the strontium vanadium manganese phosphide SrVMnP2 (I-4m2, no. 119) was studied in rVV10 (remark: doubtful), where its total magnetic moment per atom equals 0.3 μB per atom.
the Rb-K-Cu-Bi compound RbK4CuBi2 (R-3m, no. 166) was studied in AM05 (remark: doubtful: the gap is so narrow that the bands may be inverted), where its direction-averaged hole mass m_h (harmonic mean) equals 0.697 m0.